Simulation summary

crystal  symmetry  case  theory  remark  result
ScInS<sub>2</sub>  P6<sub>3</sub>/mmc, #194  -  DFT (PBEsol)  -  heat of formation -1.36 eV/atom
Ta2NbRu  Fm-3m  -  DFT (r2SCAN)  -  theoretical band-gap energy 0.00 eV
YNbN<sub>2</sub>  P6<sub>3</sub>/mmc, #194  +4.5% biaxial strain in (0001), no Poisson relaxation  mBEEF  -  total energy per atom referenced to zero strain 78.39 meV per atom; direction-averaged in-plane stress σ<sub>ip</sub> (positive for tension) 21.55 GPa
Sr<sub>2</sub>In  I4/mmm, #139  -  optB88-vdW  -  density of states within about 0.2 eV of the Fermi energy 0.784 states/eV per atom; average Fermi velocity 4.751 10⁵ m/s
Mg<sub>6</sub>Ga<sub>3</sub>Si<sub>2</sub>Ge  C2, #5  -  BEEF-vdW  -  density of states within about 0.4 eV of the Fermi energy 0.226 states/eV per atom
Nb<sub>2</sub>V<sub>2</sub>C<sub>3</sub>  R3m, #160  -  DFT (PBEsol)  without LO-TO splitting  highest Γ-point phonon frequency 667 1/cm
ordered Cs<sub>1.5</sub>K<sub>0.5</sub>Te  P-4m2, #115  -  DFT (PBEsol)  -  conduction-band effective mass 0.32 m_e
CsHO  Cmc2<sub>1</sub>, #36  -  HSE06+BSE  -  589 nm refractive index with excitonic contributions included 1.808
ZrCoNiSi<sub>2</sub>  I-4m2, #119  -  OFR2  -  density of states within about 0.2 eV of the Fermi energy 0.500 states/eV per atom; spin polarisation near the Fermi level 8.94 %; maximum local spin moment 0.656 μB
ordered Sr<sub>0.5</sub>Ca<sub>0.5</sub>F<sub>2</sub>  P4/mmm, #123  -  PET-OMAD-S (machine-learned potential)  -  enthalpy of mixing ΔH<sub>mix</sub> from the Fm-3m end members CaF<sub>2</sub> and SrF<sub>2</sub> 13.73 meV per atom
full-Heusler MnRh<sub>2</sub>Ti  -  -  DFT (PBEsol)  -  density of states within about 0.2 eV of the Fermi energy 0.343 states/eV per atom; average Fermi velocity 3.631 10⁵ m/s; spin polarisation near the Fermi level -19.23 %; maximum local spin moment 3.753 μB
KNa<sub>2</sub>ZnH<sub>5</sub>  Immm, #71  biaxial ε<sub>∥</sub> = -1%, (001) plane  DFT (r2SCAN)  -  static dielectric constant 13.3
CaPb<sub>2</sub>Br<sub>5</sub>Cl  Cm, #8  -  PET-OMat-S (machine-learned potential)  -  heat of formation -1.51 eV/atom
Cu<sub>2</sub>ZnPbSe<sub>4</sub>  I-4, #82  -  DFT (PBEsol)  without LO-TO splitting  highest Γ-point phonon frequency 207 1/cm
KTl<sub>2</sub>TaO<sub>4</sub>  Cm, #8  -  AK13  -  theoretical E<sub>g</sub>^dir 4.728 eV
BaAu  R-3m  -  DFT (PBEsol)  -  Voigt–Reuss–Hill shear modulus 7.51 GPa; VRH-averaged elastic modulus E 20.04 GPa; second-order elastic constant C<sub>11</sub> 54.71 GPa; second-order elastic constant C<sub>12</sub> 34.45 GPa; second-order elastic constant C<sub>13</sub> 7.58 GPa; second-order elastic constant C<sub>33</sub> 17.15 GPa
GeTe<sub>2</sub>  P-3m1, #164  -  HISS  without LO-TO splitting  highest Γ-point phonon frequency 169 1/cm
AuSn<sub>2</sub>  Pnnm, #58  biaxial ε<sub>∥</sub> = +3%, (010) plane  DFT (PBEsol)  -  lowest optical phonon frequency at Γ (imaginary shown as negative) 40.95 1/cm
NbPd<sub>2</sub>  Immm, #71  -  r2SCAN+rVV10  -  V/N 15.6 Å3/atom
Pb<sub>2</sub>CdSe<sub>3</sub>  P-3m1, #164  -  PET-OMAD-S (machine-learned potential)  -  compression modulus 54 GPa
HfSn<sub>2</sub>Se<sub>5</sub>Te  Cm, #8  -  r2SCAN+rVV10  -  theoretical density 6.304 g/cm^3; mean NN distance 2.701 Å; unit-cell parameter a 14.54 Å; cell length b 3.784 Å; length of lattice vector c 9.312 Å; angle between the a and c axes of the conventional cell 105.2 deg
Ag2CuGaF6  C2/m  -  DFT (PBEsol)  -  lowest optical phonon frequency at Γ (imaginary shown as negative) 38.18 1/cm
HgZnSi<sub>2</sub>Bi<sub>4</sub>  I-4, #82  -  r2SCAN+SOC  doubtful: it includes the strain energy of another functional's geometry  heat of formation 0.26 eV/atom
LuSi<sub>2</sub>TaO<sub>8</sub>  I-4, #82  -  DFT (PBEsol)  doubtful  conduction-band effective mass 4.17 m_e